{"formula": "Nb8Ni", "sg": "I4/mmm, no. 139", "xc": "DFT-r2SCAN", "stiffness coefficient c11 [GPa]": 242, "stiffness coefficient c12 [GPa]": 162, "stiffness coefficient c13 [GPa]": 140, "stiffness coefficient c33 [GPa]": 256, "stiffness coefficient c44 [GPa]": 40.1, "stiffness coefficient c66 [GPa]": 42.2}
{"formula": "CuAg2Al6", "sg": "Immm, no. 71", "xc": "DFT-r2SCAN", "stiffness coefficient c11 [GPa]": 151, "stiffness coefficient c12 [GPa]": 86.1, "stiffness coefficient c13 [GPa]": 56.8, "stiffness coefficient c22 [GPa]": 130, "stiffness coefficient c23 [GPa]": 75.5, "stiffness coefficient c33 [GPa]": 158}